Bi3S2SbTe4 (Cm, #8), (010) surface, 8.4 Å thin film; PBE+D4 (remark: doubtful: it includes the strain energy of another functional's geometry); surface energy per unit area 0.6 J m⁻²